tetragonal Co₂WAl₂ intermetallic (I4/mmm) / r2SCAN / density of states N(E) averaged over approximately EF ± 0.2 eV: 0.581 states/eV per atom / spin polarisation in the vicinity of the Fermi level: -56.86 % / maximum site-projected spin moment: 1.578 Bohr magnetons